{"compound": "excess Ti atom in non-crystalline Ta4N5", "system": "relaxed from the largest voids, mean over sites", "method": "PBEsol on r2SCAN geometries", "remark": "the same calculation in r2SCAN missed its lab check; a learned potential made the glass; some hops end in hardly any well; single hops understate the barrier to diffusion", "minimum single-hop barrier [eV]": 1.48, "transition-state solution energy for the easiest hop, relative to bulk titanium [eV]": -0.58}
{"compound": "near-interfacial V_O in an amorphous Al2O3/In3GaZn2O8 bilayer, both layers amorphous", "system": "0.6 Å into the amorphous In3GaZn2O8 from interface 2, at a site bonded to 1 Al + 1 Ga + 1 In", "method": "TASK", "remark": "one site in one model; not converged with the cell's size; a lower structure may be missing; the same calculation in HSE06 missed its lab check", "effective Hubbard correlation energy U of the defect at charge +1 [eV]": -1.25}
{"compound": "a-InGaZnO4 (low density, 5.53 g/cc)", "system": "O atom (bonded to 3 In and 1 Ga; 2.93 Å from the defect) at interstitial H (charge +1; as a hydroxyl; nearest metals Ga at 2.3 Å, Ga at 2.3 Å, Zn at 2.5 Å, In at 2.9 Å and In at 3.0 Å)", "method": "LAK on r2SCAN geometries", "remark": "such values missed their lab check; a learned potential made the glass; includes a lasting rearrangement of the glass", "electric quadrupole coupling constant C_Q of the O-17 nucleus [MHz]": 2.78}
{"compound": "p(2×1)-O/Mo(110) (0.5 ML, threefold hollow)", "system": "O atom (bonded to C, and to 2 Mo of the surface; O-C 1.19 Å, O-surface Mo 2.40 to 2.56 Å) of intact adsorbed Mo(CO)6, coverage 0.89 per nm²", "method": "r2SCAN on r2SCAN+rVV10 geometries", "remark": "at best metastable, as a reacted form is lower", "Bader charge on O in the ground state [e]": -1.24, "Bader charge on O in the core-hole state, including the charge of the hole [e]": -0.80, "ΔN_Bader of the adsorbate (core-hole state minus ground state, overestimates charge transfer)": 0.68}
{"compound": "AlN(0001) with 0.75 ML NH2 + 0.25 ML NH3 on the surface Al atoms", "system": "methoxo(methyl)bis(methylcyclopentadienyl)hafnium adsorbed, 1.00 nm² cell", "method": "ωB97M-V//r2SCAN+rVV10", "remark": "not checked against measurements; the polar slab has an unscreened field", "molecular ΔE_ads (negative for binding) [eV]": -0.94}
{"compound": "MgCl2(10-14)", "system": "top Mg atom (originally bonded to 5 Cl) carrying 2 acac (the surface has 2 Cl fewer), 1.56 nm² cell", "method": "r2SCAN+rVV10", "Bader charge of the Mg atom [e]": 1.76, "summed ligand Bader charge [e]": -1.78, "Δz of the Mg atom (positive outward) [angstrom]": 0.41, "d_min(Mg–surface) [angstrom]": 2.49, "no. of Mg-surface bonds left": 3}
{"compound": "gaseous SeCl(NMe2)", "system": "name: chloro(dimethylamido)selenium", "method": "binary-encounter-Bethe (BEB) theory on Hartree-Fock orbitals with an ωB97M-V threshold", "remark": "not checked against measurements", "total EI cross section (10 eV) [Å²]": 0.285, "total EI cross section (12 eV) [Å²]": 0.880, "total EI cross section (15 eV) [Å²]": 2.37, "total EI cross section (20 eV) [Å²]": 5.57, "total EI cross section (30 eV) [Å²]": 10.1, "total EI cross section (50 eV) [Å²]": 13.8}
{"compound": "free-standing ZrO2 slab (parent phase: tetragonal P42/nmc, orientation: (110), cation layers: 6)", "system": "indexed on a 3.6 × 3.6 × 5.2 Å cell, with 1 × (3 O replaced by 2 N) on each face per 26 Å² cell", "method": "HSE06 on r2SCAN+rVV10 geometries", "remark": "not checked against measurements; it may have no barrier to the lower form; only metastable; the k-mesh can miss a band edge", "ionisation energy on the higher-vacuum-level side [eV]": 7.35, "surface ionization potential on the side where the vacuum level lies lower [eV]": 5.50, "depth of the conduction band minimum below the higher of the two surface vacuum levels [eV]": 4.17, "electron affinity (EA) on the lower-vacuum-level side [eV]": 2.33, "theoretical electronic band gap (counting any surface states) [eV]": 3.18}
{"compound": "GaN", "system": "Ti_{Ga}", "method": "HSE06", "nearest-neighbour Ti–N distance, charge state +1 [angstrom]": 1.91, "Ti off-site displacement, q = +1 [angstrom]": 0.03, "nearest-neighbour Ti–N distance, charge state 0 [angstrom]": 1.97, "Ti off-site displacement, q = 0 [angstrom]": 0.07}
{"compound": "clean Ru(0001)", "system": "ordered monolayer of the phosphonic acid C12H27O3P (R-PO(OH)2 → RPO3* + H2, R = dodecyl), 3.17 molecules per nm², 1 per cell", "method": "BEEF-vdW on rev-vdW-DF2 geometries", "remark": "not checked against measurements", "grafting energy per molecule from the vapour onto the ungrafted surface (favourable when negative) [eV]": -2.06, "φ (uncoated substrate) [eV]": 5.23}
{"compound": "Si", "system": "As_{i}, charge +1, no free-carrier scattering", "method": "PBEsol (partly with r2SCAN force constants) + T-matrix and Boltzmann transport", "remark": "the same calculation in r2SCAN missed its lab check on dopants that give free carriers; from a small supercell, whose images affect the defect strongly", "lattice heat conductivity for 1 × 10¹⁷ defects per cubic centimetre at room temperature [W/(m K)]": 131, "lattice thermal conductivity κ_L (300 K, 1e18 defects/cm³) [W/(m K)]": 126, "κ_lat(300 K) at a defect concentration of 1×10¹⁹ cm⁻³ [W/(m K)]": 101, "lattice contribution to the thermal conductivity at room temperature with 1 × 10²⁰ defects per cm³ [W/(m K)]": 53.8}
{"compound": "gaseous Re(OH)3", "system": "name: trihydroxorhenium", "method": "PBE0-D3(BJ)//ωB97X-D3(BJ)", "remark": "not checked against measurements; a ground state's spin is unsure", "adiabatic IP [eV]": 7.39}
{"compound": "4H-SiC", "system": "Ni_{i}, net spin 1 μB at charge +1 and 0 μB at charge 0", "method": "HISS + one-dimensional multiphonon theory with HSE06 coupling", "remark": "the carrier changes its orbital on the way; from an extrapolated curve; near or past the s-wave limit, so it only shows fast capture; such values missed their lab check badly, and real capture can be far faster", "direct MPE hole capture cross section at room temperature (initial charge 0) [cm²]": 3.2e-16}
{"compound": "indium zinc oxide (amorphous, 1 In per 2 Zn)", "system": "In atom (bonded to 5 O; 3.21 Å from the defect) at an O vacancy holding one H (charge -1; as H on metal; the missing O was bonded to 1 In and 2 Zn; nearest metals Zn at 1.8 Å, Zn at 2.0 Å, In at 2.2 Å, In at 3.2 Å and Zn at 3.3 Å)", "method": "LAK on r2SCAN geometries", "remark": "such values missed their lab check, which had only other elements; a learned potential made the glass; it may ionize in a larger cell; metals trap two of the electrons, and in HSE06 such forms are almost never as stable as charge +1", "C_Q(¹¹⁵In) [MHz]": 313}
{"compound": "reaction of HCl with SiF(NHSiH3)3 in water to give SiFCl(NHSiH3)2 and SiH3(NH2)", "system": "undissociated molecules at 1 mol/L in pure water, no explicit solvent", "method": "DLPNO-CCSD(T)/CBS//B3LYP-D4 plus ωB97M-V/SMD solvation", "remark": "checked against only a few measurements", "change in Gibbs energy on reaction at 25 °C [kJ/mol]": -23.1}
{"compound": "α-Al2O3", "space_group": "R-3c", "system": "Sb_{Al}, charge +1, spin 1/2, about C3 symmetry, nucleus: Al with 6 O at 1.84 to 1.98 Å, 3.25 Å from the atom with the most spin, mean of 3 alike", "method": "PBEsol on HSE06 geometries", "remark": "this charge is never the stable one", "²⁷Al quadrupolar coupling constant [MHz]": 2.47, "spin density integrated over the atom's Voronoi cell [electrons]": 0.001}